[DD-PBE0 on HSE06 geometries] alpha-Al₂O₃, Ca(Al)-Y(Al), charge 0, spin 1/2, about C1 symmetry, nucleus: O with 2 Al at 1.84 to 1.91 Å, 1 Y at 2.10 Å and 1 Ca at 2.23 Å, 2.26 Å from the atom with the most spin: isotropic ¹⁷O hyperfine coupling a = -59.0 MHz, axial ¹⁷O hyperfine coupling b (A∥ = a + 2b) = -43.0 MHz, net spin on the atom (in its Voronoi cell) = 0.253 electrons
[DD-PBE0 on HSE06 geometries] polar orthorhombic HfO₂ [Pca2₁], Al(Hf)-N(O), charge -1, spin 1/2, on the O site with 3 Hf at a mean 2.10 Å, about C1 symmetry, nucleus: O with 3 Hf at 2.04 to 2.14 Å, 2.88 Å from the atom with the most spin (remark: the electron may be partly the host's own): isotropic ¹⁷O hyperfine coupling a = -7.65 MHz, axial ¹⁷O hyperfine coupling b (A∥ = a + 2b) = -3.30 MHz, quadrupole coupling eQVzz/h of ¹⁷O = 1.90 MHz, net spin on the atom (in its Voronoi cell) = 0.018 electrons